First-principles data

Hf₄CO (I4₁md, tetragonal) by optB86b-vdW → density of states within about 0.4 eV of the Fermi level 0.430 states/eV per atom